{"formula": "O interstitial near the amorphous HfO2/monolayer WSe2 interface", "case": "in amorphous HfO2, 6.8 Å away from interface 2, relaxed coordination 2 × Hf + 1 × O in charge state 0 and 3 × Hf in charge state -2", "xc": "r2SCAN+rVV10", "remark": "one site in one model; one charge is only metastable; its depth differs with its charge; the same calculation in HSE06 missed its lab check", "(0/-2) charge transition level above the VBM of monolayer WSe2 [eV]": -0.58}